First-principles data

When cubic SrSnO$_{3}$ (Pm$\bar{3}$m) is calculated with GGA-PBE, the bulk modulus is 142 GPa. When Mo$_{6}$CoIr (Pm$\bar{3}$) is calculated with PW91, the density of states within about 0.2 eV of the Fermi level is 1.250 states/eV per atom, the spin polarisation near the Fermi level is -10.77 % and the largest spin moment on one atom is 1.123 μB. We ran WC on a 2D sheet of BiSbTe$_{3}$ (remark: doubtful) and found that its electron affinity is 4.58 eV. When AgCuO (Cmcm) (ε$_{biax}$ = -3% in the (100) plane) is calculated with PET-OMat-S (machine-learned potential), the energy relative to the unstrained cell is 5.477 meV/atom and the mean in-plane stress, positive in tension is -2.241 GPa. When MoAu7 (Fm-3m) is calculated with GGA-PBEsol, the volume is 17.1 Å³/atom. We ran GGA-PBEsol on MgCdZnO$_{3}$ (Cm) and found that its volume is 13.1 Å³/atom. When Ba$_{3}$SiSe (P3m1) is calculated with r2SCAN meta-GGA (remark: doubtful), the mean electron effective mass is 0.56 m_e. When CoAuAg2 (Pmm2) (no spin) is calculated with GGA-PBE (remark: doubtful: it includes the strain energy of another functional's geometry), the energy relative to the ferromagnetic start is 334.3 meV per Co atom. We ran r2SCAN meta-GGA on TlCaF3 (Pm-3m) (on the lattice of CsCaF3) (remark: without LO-TO splitting) and found that its highest zone-center phonon frequency is 391 cm-1. When VGaC2 (P3m1) (+2% (0001) biaxial strain) is calculated with PET-OMAD-S (machine-learned potential), the energy relative to the unstrained cell is 8.439 meV/atom and the mean in-plane stress, positive in tension is 5.486 GPa. When GdNi2Si2 (I4/mmm) is calculated with GGA-PBEsol, the net magnetic moment is 1.43 μB/atom. We ran MACE-MPA-0 (machine-learned potential) on TiW (Cmmm) (-3% (001) biaxial strain, out-of-plane dimension fixed) (remark: without LO-TO splitting) and found that its highest zone-center phonon frequency is 278 cm-1.